- Ca$_3$CuN$_2$O (P4/mmm, no. 123): SevenNet-l3i5 (machine-learned potential) elastic modulus C$_{44}$ 31.41 GPa, ν (Hill average) 0.278, polycrystalline longitudinal elastic wave velocity v$_l$ 6.095 km/s, transverse acoustic velocity v$_T$ in polycrystalline form 3.381 km/s, Debye temperature Θ$_D$ from the average sound velocity 450.7 K
- CaLaAu2Pb2 (P-3m1): MACE-MPA-0 (machine-learned potential) elastic modulus C$_{44}$ 22.99 GPa, ν (Hill average) 0.298, polycrystalline longitudinal elastic wave velocity v$_l$ 2.804 km/s, transverse acoustic velocity v$_T$ in polycrystalline form 1.505 km/s, Debye temperature Θ$_D$ from the average sound velocity 168.4 K
- SrRu2S6 (P-31m): PBEsol elastic modulus C$_{44}$ 64.56 GPa, ν (Hill average) 0.282, polycrystalline longitudinal elastic wave velocity v$_l$ 5.913 km/s, transverse acoustic velocity v$_T$ in polycrystalline form 3.259 km/s, Debye temperature Θ$_D$ from the average sound velocity 408.9 K
- K$_2$NaZnF$_6$ (I4/m, no. 87): PET-MAD-S 1.6 (machine-learned potential) (remark: doubtful) elastic modulus C$_{44}$ 19.35 GPa, ν (Hill average) 0.288, polycrystalline longitudinal elastic wave velocity v$_l$ 4.912 km/s, transverse acoustic velocity v$_T$ in polycrystalline form 2.679 km/s, Debye temperature Θ$_D$ from the average sound velocity 369.8 K
- Ni$_4$RhAl$_5$ (P4/mmm, no. 123): PET-OMat-S (machine-learned potential) elastic modulus C$_{44}$ 115.7 GPa, ν (Hill average) 0.295, polycrystalline longitudinal elastic wave velocity v$_l$ 6.481 km/s, transverse acoustic velocity v$_T$ in polycrystalline form 3.492 km/s, Debye temperature Θ$_D$ from the average sound velocity 502.2 K
- InAl5As4P2 (P3m1): PET-OMAD-S (machine-learned potential) elastic modulus C$_{44}$ 29.10 GPa, ν (Hill average) 0.287, empirical Vickers hardness estimate 5.273 GPa, polycrystalline longitudinal elastic wave velocity v$_l$ 5.625 km/s, transverse acoustic velocity v$_T$ in polycrystalline form 3.073 km/s, Debye temperature Θ$_D$ from the average sound velocity 359.4 K
- CaPdPO$_6$ (P312, no. 149): r2SCAN elastic modulus C$_{44}$ 52.30 GPa, ν (Hill average) 0.288, polycrystalline longitudinal elastic wave velocity v$_l$ 6.996 km/s, transverse acoustic velocity v$_T$ in polycrystalline form 3.819 km/s, Debye temperature Θ$_D$ from the average sound velocity 563.4 K
- CaRu$_2$BPb$_2$ (P4/mmm, no. 123): PET-OMAD-S (machine-learned potential) elastic modulus C$_{44}$ 18.80 GPa, ν (Hill average) 0.313, polycrystalline longitudinal elastic wave velocity v$_l$ 3.985 km/s, transverse acoustic velocity v$_T$ in polycrystalline form 2.078 km/s, Debye temperature Θ$_D$ from the average sound velocity 258.5 K
- SrLi6Zn4 (P-6m2): MACE-MPA-0 (machine-learned potential) elastic modulus C$_{44}$ 14.37 GPa, ν (Hill average) 0.281, polycrystalline longitudinal elastic wave velocity v$_l$ 3.602 km/s, transverse acoustic velocity v$_T$ in polycrystalline form 1.987 km/s, Debye temperature Θ$_D$ from the average sound velocity 244.9 K
- LaIrAl (P$\bar{6}$2m, no. 189): SevenNet-l3i5 (machine-learned potential) elastic modulus C$_{44}$ 20.48 GPa, ν (Hill average) 0.416, polycrystalline longitudinal elastic wave velocity v$_l$ 3.683 km/s, transverse acoustic velocity v$_T$ in polycrystalline form 1.397 km/s, Debye temperature Θ$_D$ from the average sound velocity 170.7 K
- TaMn$_2$Ga (P4/mmm, no. 123): PET-OMat-S (machine-learned potential) elastic modulus C$_{44}$ 122.0 GPa, ν (Hill average) 0.282, polycrystalline longitudinal elastic wave velocity v$_l$ 5.231 km/s, transverse acoustic velocity v$_T$ in polycrystalline form 2.882 km/s, Debye temperature Θ$_D$ from the average sound velocity 400.5 K
- WCu3Ni4 (I4/mmm): EAM (force field) elastic modulus C$_{44}$ 122.0 GPa, ν (Hill average) 0.344, polycrystalline longitudinal elastic wave velocity v$_l$ 4.485 km/s, transverse acoustic velocity v$_T$ in polycrystalline form 2.188 km/s, Debye temperature Θ$_D$ from the average sound velocity 322.7 K